tetragonal OsO2Cl2 [#139], sheet, 3-layer slab by rMS-RPBEl (remark: doubtful) -> net magnetization 0.00 Bohr magnetons per atom
tetragonal BaCu6As2 [#123] by MS-B86bl -> density of states within about 0.4 eV of the Fermi energy 0.306 states/eV per atom
hexagonal IrZnIn2 [#194], (0001) face, t_film = 8.6 Å by BEEF-vdW -> density of states within about 0.2 eV of the Fermi energy 0.500 states/eV per atom
Ca2CdBi2 [Cmc21] by r2SCAN meta-GGA -> cell volume per atom 31.5 Å^3/atom
monoclinic barium titanate (BaTiO3) [#11], (001) face, t_film = 18.9 Å by DFT (PBEsol) -> γ_surf 0.38 J m-2
TiCoNiCu [P4mm], (110) surface, 8.4 Å film by DFT-LDA -> net magnetization 0.01 Bohr magnetons per atom
monoclinic Hg2Ge2P3As [#5], nitrogen-for-phosphorus substitution (site 2 of 2), 1-in-12 replacement by DFT-LDA (remark: doubtful: it includes the strain energy of another functional's geometry) -> substitution energy 0.83 eV
La2Ni2GeSi [P4mm], neutral Ni-on-Ge antisite, 24-atom cell by MS2 -> density of states within about 0.4 eV of the Fermi energy 0.801 states/eV per atom
monoclinic K2TaNbO6 [#8], molybdenum-for-tantalum substitution, 1-in-4 replacement by DD-RSH-CAM -> computed ε(lowest unoccupied) − ε(highest occupied) 0.000 eV, total magnetic moment per cell 1 μ_B, maximum local spin moment 0.478 μ_B
trigonal Ni2In3 [#164], gold-for-nickel substitution, 1-in-12 replacement by SG4 -> density of states within about 0.4 eV of the Fermi energy 0.331 states/eV per atom
triclinic Pt6Ag3AuCu4 [#1] by PET-OMAD-S (machine-learned potential) -> heat of formation 0.00 eV/atom
Co5Ni2, (001) film, about 11 Å thick ({210} on the underlying cubic axes) by PBEsol+DMFT -> largest persistent d-electron local moment in the paramagnet 1.662 μ_B, max. d-shell μ_inst 1.892 μ_B, quasiparticle mass enhancement factor m*/m_b 2.948
monoclinic Ge3Si5C6 [#8], neutral germanium-site vacancy (next to 3 C), 42-site supercell by r2SCAN meta-GGA -> largest atomic shift in the host crystal 0.262 Å
tetragonal CoPt [#129], (001) face, t_film = 14.4 Å by HSE12s -> vacuum work function 5.32 eV
tetragonal PdAuAgCu [#99], mercury-for-gold substitution, 1-in-8 replacement by r2SCAN meta-GGA -> density of states within about 0.4 eV of the Fermi energy 0.304 states/eV per atom
cubic NbMnFeAl [#216], tantalum-for-niobium substitution, 1-in-8 replacement by mBEEF (remark: doubtful: it includes the strain energy of another functional's geometry) -> substitution energy 0.09 eV